formula	symmetry	theory	remark	heat of formation [eV/atom]	measured
CuCNSe	P6_3mc, no. 186	PBEsol	-	0.29	-
Ta2TiSi3C6	P3m1, no. 156	r2SCAN+SOC	-	-0.13	-
TlO3Cl	R3m, no. 160	r2SCAN	-	-0.34	TlO3Cl (phase not stated): formation enthalpy = -134 kJ/mol (298 K)
SrCdO2	R-3m	SCAN	doubtful: it includes the strain energy of another functional's geometry	-2.14	-
silver sulfide (Ag2S3)	Fdd2, no. 43	HSE06	doubtful: it includes the strain energy of another functional's geometry	0.36	-
ordered Cs0.5Rb0.5CaSb	P4mm, no. 99	MACE-MPA-0 (machine-learned potential)	-	-0.82	-
strontium gallium sulfide (SrGa2S4)	I422, no. 97	PET-MAD-S 1.6+D3(BJ) (machine-learned potential)	-	-1.44	-
intermetallic Zr4Ta4HgAu3	I4mm, no. 107	SOGGA	-	-0.28	-
magnesium indium aluminum telluride (MgInAlTe4)	I-4, no. 82	HSE06	-	-0.68	-
lanthanum zirconium silicide (LaZrSi)	P4/nmm, no. 129	LAK	-	-0.61	-
Th2NPO	P3m1, no. 156	PBEsol	-	-2.36	-
Nb3Sn2S5Se5	P3m1, no. 156	HSE06+D3(BJ)	-	-0.79	-
intermetallic SrAu2ZnSn	I-4m2, no. 119	vdW-DF2	doubtful: it relaxed to a cell whose proportions differ from the given one's by over 8%	-0.57	-
intermetallic BaLaZn3In	P3m1, no. 156	MACE-MPA-0 (machine-learned potential)	-	-0.37	-
cesium palladium selenide (Cs2Pd3Se4)	Fmmm, no. 69	MACE-MPA-0 (machine-learned potential)	-	-0.76	-
intermetallic Hf6Nb2CrIn3	Cmmm, no. 65	LDA	doubtful: it includes the strain energy of another functional's geometry	-0.12	-